DFT results

Task: estimate the LAK result for hexagonal ScAuO₂ in No. 194 (biaxially strained by -1% in the (0001) plane).
Answer: conduction-band effective mass 0.63 mₑ

Task: estimate the TASK result for Rb4HCl3 in Cmmm.
Answer: conduction-band effective mass 0.95 mₑ

Q: What does LAK give for SrSn3Te3Se in Amm2?
A: The conduction-band effective mass is 0.12 mₑ.

Task: estimate the DFT-r2SCAN result for CsLi2Cl2I in P21/m.
Answer: conduction-band effective mass 0.41 mₑ

Q: What does DFT-HSE06 give for rhombohedral SrCaSbI in No. 160?
A: The conduction-band effective mass is 0.39 mₑ.

Task: estimate the rMS-RPBEl result for SrCO3 in Imm2.
Answer: conduction-band effective mass 0.61 mₑ

Q: What does DFT-r2SCAN give for orthorhombic Sn₄O₂F₂IBr in No. 35?
A: The conduction-band effective mass is 0.38 mₑ.

Q: What does PBEsol+U give for monoclinic MgAs₂O₆ in No. 12?
A: The conduction-band effective mass is 0.42 mₑ.

Q: What does DFT-r2SCAN give for rhombohedral Zn₆S₃Se₂Te in No. 160?
A: The conduction-band effective mass is 0.16 mₑ.

Q: What does DFT-r2SCAN give for tetragonal BaSn₂S₃ in No. 139?
A: The conduction-band effective mass is 0.17 mₑ.

Task: estimate the mBJ result for cubic PdIn₂F₆ in No. 225.
Answer: conduction-band effective mass 3.31 mₑ

Q: What does DFT-PBEsol give for trigonal ScCu₂GaO₄ in No. 164?
A: The conduction-band effective mass is 0.47 mₑ.

Task: estimate the DFT-HSE06 result for monoclinic LiSeAsS in No. 6.
Answer: conduction-band effective mass 0.11 mₑ

Task: estimate the DFT-PBEsol result for PbZn3SeTe3 in Pmm2.
Answer: conduction-band effective mass 0.23 mₑ

Task: estimate the LDA (VWN) result for NaLiV2S4 in P-3m1 (remark: doubtful).
Answer: conduction-band effective mass 0.88 mₑ

Q: What does DFT-PBEsol give for NaLiS in P42/mmc?
A: The conduction-band effective mass is 0.32 mₑ.

Q: What does DFT-HSE06 give for Fr2KBiH2F4 in I4/mmm?
A: The conduction-band effective mass is 0.71 mₑ.

Q: What does HSE06+D3(BJ) give for monoclinic ordered In₀.₅Ga₀.₅Te₀.₂₅Se₀.₅S₀.₂₅ in No. 8?
A: The conduction-band effective mass is 0.17 mₑ.

Q: What does rMS-RPBEl give for orthorhombic Al₃PAs₂ in No. 44 (remark: doubtful)?
A: The conduction-band effective mass is 0.32 mₑ.

Q: What does WC give for cubic K₂SnWO₆ in No. 225?
A: The conduction-band effective mass is 0.34 mₑ.

Q: What does revTPSS give for tetragonal TiSi₄C₅ in No. 82?
A: The conduction-band effective mass is 0.91 mₑ.

Q: What does DFT (LDA) give for trigonal Li₂RhO₂F in No. 164?
A: The conduction-band effective mass is 1.30 mₑ.

Task: estimate the DFT (LDA) result for orthorhombic ordered Mg₀.₇₅Zn₀.₂₅Se in No. 38.
Answer: conduction-band effective mass 0.16 mₑ

Task: estimate the DFT-PBEsol result for orthorhombic Al₃As₂Sb in No. 36.
Answer: conduction-band effective mass 0.18 mₑ

Q: What does vdW-DF3-opt1 give for monoclinic InGaAlP₂As in No. 8?
A: The conduction-band effective mass is 0.09 mₑ.

Task: estimate the DFT-r2SCAN result for cubic NbRhGe in No. 216.
Answer: conduction-band effective mass 0.22 mₑ

Task: estimate the DFT (LDA) result for monoclinic ordered Sn₀.₂₅Ge₀.₇₅Se₀.₇₅Te₀.₂₅ in No. 6.
Answer: conduction-band effective mass 0.43 mₑ

Task: estimate the r2SCAN+D3(BJ)-ATM result for Fr2PI4Br in I4mm.
Answer: conduction-band effective mass 0.57 mₑ

Task: estimate the DFT-HSE06 result for rhombohedral CdIn₂SiO₆ in No. 148.
Answer: conduction-band effective mass 0.25 mₑ

Q: What does optB88-vdW give for RbK3Br4F4 in Amm2?
A: The conduction-band effective mass is 1.17 mₑ.

Task: estimate the DFT (LDA) result for rhombohedral ordered Cs₀.₅K₀.₅Br in No. 166.
Answer: conduction-band effective mass 0.34 mₑ

Task: estimate the vdW-DF-cx+U+SOC result for rhombohedral CaBi₂ZrO₆ in No. 148.
Answer: conduction-band effective mass 0.67 mₑ